Calculated properties

crystal & case & theory & remark & Fermi level relative to the conduction band minimum [eV] \\
\hline
Se-doped InP (F-43m, 7.3×10²⁰ cm⁻³, 3.7% of P sites substituted) & regular array of uncharged dopant atoms, r2SCAN+rVV10-optimized cell of the undoped host, spin-orbit effects omitted & r²SCAN & not checked against measurements; the Fermi level is uncertain; the sampled k-points may miss some valleys & 0.978 \\